formula & space group & functional & result \\
\hline
Y2IrO6 & P21/c & r2SCAN & ⟨q$_{Bader}$⟩(Y) 2.28 e; ⟨q$_{Bader}$⟩(Ir) 2.23 e; ⟨q$_{Bader}$⟩(O) -1.13 e \\
Mg3Rh4Ga & P4/mmm & r2SCAN & mean interband ε″ (800–2500 nm) 18 \\
tetragonal intermetallic Mn$_{6}$RhPt & P4/mmm & r2SCAN & Rh magnetic moment 0.15 μ_B; Pt magnetic moment 0.09 μ_B \\
trigonal RbGeVI$_{6}$ & P312 & r2SCAN+U+rVV10 & saturation magnetic polarisation J$_{s}$ 0.062 T \\
rhombohedral intermetallic Nb$_{2}$V$_{3}$Ru & R$\bar{3}$m & r2SCAN & formation energy per atom -0.25 eV per atom \\
trigonal cesium potassium molybdenum bromide (CsKMoBr$_{6}$) & P312 & r2SCAN+U+rVV10 & electron band mass 6.50 mₑ \\
monoclinic intermetallic LaMg$_{3}$Rh & P2$_{1}$/m & r2SCAN & formation energy per atom -0.37 eV per atom \\
monoclinic potassium barium thorium sulfide (K$_{2}$BaThS$_{4}$) & P2/m & r2SCAN+rVV10 shifted to the HSE06 gap & optical absorption edge at 1 μm⁻¹ (direct transitions only) 3.72 eV; calculated offset of the absorption onset above the band gap 0.54 eV; optical absorption edge at 10 μm⁻¹ (direct transitions only) 4.02 eV; direct absorption coefficient at 589 nm 0.00 per μm; η$_{max}$ of an ideal 0.5 μm thick solar cell (direct transitions only) 1.2 % \\
orthorhombic intermetallic TiTa$_{6}$Mo$_{5}$ & Cmmm & r2SCAN & Ti magnetic moment 0.33 μ_B \\
tetragonal intermetallic V$_{3}$CoNi$_{4}$ & I4/mmm & r2SCAN & volume-normalized absorption cross section of a small nanosphere in water (400–700 nm) 8.8 μm²/μm³; volume-normalized absorption cross section of a small nanosphere in water (700–1350 nm) 2.9 μm²/μm³ \\
SrCa2Cu6 & P6/mmm & r2SCAN & Sr-site V$_{zz}$ -2.38 ×10²¹ V/m²; EFG asymmetry (Sr) 0.00; magnitude of the Sr quadrupole coupling constant 17.6 MHz; highest zero-field quadrupole resonance frequency of the Sr nuclei 2.93 MHz; Ca-site V$_{zz}$ -1.34 ×10²¹ V/m²; EFG asymmetry (Ca) 0.00 \\
Sr2ZrPt4Sn3 & P-4m2 & r2SCAN & formation energy per atom -0.89 eV per atom \\